Computed values

1. NaYbS₂ in R-3m, No. 166, (11-20) slab, 7.7 Å film: HSE (remark: 4f levels left out) CBM depth below vacuum 2.15 eV
2. SnSiO₄ in P2₁, No. 4, (0 0 1) slab, 9.4 Å film: GGA-PBEsol CBM depth below vacuum 5.71 eV
3. CsLuS₂ in R-3m, No. 166, (11-20) slab, 6.0 Å film: r²SCAN CBM depth below vacuum 1.82 eV
4. cubic ZnTe, (1 1 0) slab, 8.6 Å film: GGA-PBEsol CBM depth below vacuum 3.32 eV; vs measured: ZnTe (cubic, F-43m): electron affinity = 3.53 eV (298 K)
5. HfO2, (100) film, about 9 Å thick, with Sn for the outermost Hf: GGA-PBEsol CBM depth below vacuum 5.05 eV
6. CdI2-type GeI₂ in P-3m1, No. 164, two-dimensional (2D) nanosheet, 2 layers: HSE06@PBE CBM depth below vacuum 3.43 eV
7. MnZnCl₄, two-dimensional (2D) nanosheet: DFT-LDA CBM depth below vacuum 4.90 eV
8. B1 PbSe, (0 0 1) slab, 15.3 Å film: HSE06@PBE CBM depth below vacuum 3.67 eV; vs measured: PbSe (Fm-3m): electron affinity = 4.2 eV
9. BiSb₃Te₆, neutral Te vacancy (site 6 of 6) in a sheet, 20-atom cell: PBEsol+D3(BJ) (remark: doubtful) CBM depth below vacuum 4.35 eV
10. In₂PSb in R3m, No. 160, (11-20) slab, 6.6 Å film: GGA-PBE CBM depth below vacuum 4.40 eV
11. TiO₂ in P6₂22, No. 180, (11-20) slab, 9.5 Å film: GGA-PBE CBM depth below vacuum 4.27 eV; vs measured: TiO2 (phase not stated): electron affinity = 4 eV
12. KLaTi₂O₆ in I-42m, No. 121, (1 0 0) slab, 10.9 Å film: GGA-PBEsol CBM depth below vacuum 3.79 eV
13. scheelite-type HfSiO₄ in I4₁/a, No. 88, (0 0 1) slab, 7.9 Å film: RPBE CBM depth below vacuum 2.63 eV
14. wurtzite GaP, (11-20) slab, 7.7 Å film: DFT-LDA CBM depth below vacuum 4.10 eV; vs measured: GaP (cubic, F-43m): electron affinity = 4 eV
15. 2H-WTe2 in P63/mmc, sheet, 3 layers: HSEsol CBM depth below vacuum 3.71 eV
16. zinc-blende CdTe in F-43m, (110) surface, 11.6 Å film: HSE CBM depth below vacuum 3.57 eV; vs measured: CdTe (cubic, F-43m): electron affinity = 4.28 eV